Calculated properties

| compound | space group | functional | volume [Å^3/atom] |
|---|---|---|---|
| SnSiO$_4$ | F-43m, no. 216 | LAK | 22.4 |